First-principles data

GGA-PBEsol predicts that the (11-20) surface of CdHgSeTe (space group R3m) (6.7 Å film) has an ionization potential of 5.3 eV.

r²SCAN gives the (100) facet of In5GaP6 (space group C2) (slab thickness = 6.2 Å) an ionization potential of 5.4 eV.

HSE06 predicts that the (11-20) facet of MgO (space group P63mc) (slab thickness = 6.5 Å) has an ionization potential of 6.6 eV. Experiment gives MgO (Fm-3m) an ionisation energy of 6.7 eV (MIES).

HISS+SOC predicts that a sheet of In8Te3Se3S2 (remark: doubtful) has an ionization potential of 6.4 eV.

r²SCAN gives the (010) facet of LiPoO2Br (space group P21/m) (slab thickness = 6.1 Å) an ionization potential of 6.3 eV.

HSE06+D3 gives a 2D form of Zr2Se3Te (space group C2/m) (1L nanosheet) an ionization potential of 5.5 eV.

HISS+SOC predicts that the (11-20) facet of MgBeZnTe3 (space group P3m1) (slab thickness = 8.5 Å) has an ionization potential of 6.0 eV.

BLYP gives the (001) facet of CsMoO3 (space group P21/m) (slab thickness = 14.2 Å) an ionization potential of 2.6 eV.

rVV10 gives a 2D form of Hf2S3Te (space group C2/m) (1L nanosheet) (remark: doubtful) an ionization potential of 5.1 eV.

HISS predicts that the (010) surface of HgZn3STe3 (space group Amm2) (21.2 Å film) has an ionization potential of 6.0 eV.

HISS predicts that the (010) facet of Cd3SSe2 (space group Cc) (slab thickness = 19.1 Å) has an ionization potential of 6.6 eV.

HSE06 gives the (110) facet of Cs4TlCl5 (space group I4) (slab thickness = 7.6 Å) an ionization potential of 5.7 eV.

LAK gives the (110) surface of K2LiInAs2 (space group Cmce) (9.9 Å film) an ionization potential of 3.7 eV.

HSE06 predicts that the (11-20) facet of RbGaPH (space group P3m1) (slab thickness = 3.9 Å) has an ionization potential of 3.9 eV.

GGA-PBEsol gives the (110) facet of Al2SiSe (space group I-42d) (slab thickness = 8.0 Å) an ionization potential of 5.1 eV.

r2SCAN-L predicts that a sheet of Ga4Se3S (space group C2/m) (1 layer) (remark: doubtful) has an ionization potential of 5.9 eV.

r2SCAN+D3(BJ) gives a 2D form of CdAt2 (space group R-3m) (2-layer) an ionization potential of 6.0 eV.

AM05 gives a 2D form of ZrF4 (space group Ccce) (3-layer) an ionization potential of 9.7 eV.

r²SCAN predicts that the (100) surface of GaAlSb2 (space group Pmn21) (8.7 Å film) has an ionization potential of 5.2 eV.

WC gives the (110) surface of Cs5F4Cl (space group C2/m) (8.1 Å film) an ionization potential of 5.2 eV.

r2SCAN+rVV10 gives the (100) facet of CuHg2BS4 (space group I-4) (slab thickness = 5.4 Å) an ionization potential of 5.7 eV.

HSE03 gives the (0001) surface of AmCl3 (space group P63/m) (8.2 Å film) an ionization potential of 7.4 eV.

r²SCAN predicts that the (100) surface of In4S3Se3 (space group C2) (4.9 Å film) has an ionization potential of 6.2 eV.

TASK gives a sheet of Ga4TeS3 (space group Cm) (2 layers) (remark: doubtful) an ionization potential of 4.9 eV.

r2SCAN+rVV10 predicts that the (11-20) facet of RaCd2As2 (space group P-3m1) (slab thickness = 9.1 Å) has an ionization potential of 3.9 eV.

HSE06 gives the (100) surface of GaAlN2 (space group Pna21) (8.2 Å film) an ionization potential of 6.3 eV.

r2SCAN+rVV10 gives the (100) surface of NiSeO3 (space group Pnma) (11.7 Å film) (remark: not the ground state) an ionization potential of 7.1 eV.

GGA-PBEsol gives the (100) facet of InGa4P2As3 (space group I-4m2) (slab thickness = 8.0 Å) an ionization potential of 5.0 eV.

r²SCAN gives the (11-20) facet of SrCoSeO6 (space group P312) (slab thickness = 4.9 Å) an ionization potential of 7.0 eV.

r2SCAN+D3(BJ) predicts that the (010) facet of MgHg2Te3 (space group Cc) (slab thickness = 6.9 Å) has an ionization potential of 5.2 eV.

HSE06 predicts that the (10-10) facet of BaTiV2O8 (space group P-3m1) (slab thickness = 4.8 Å) has an ionization potential of 4.5 eV.

rev-vdW-DF2 predicts that the (11-20) facet of CsIBr2 (space group R-3m) (slab thickness = 16.1 Å) has an ionization potential of 6.0 eV.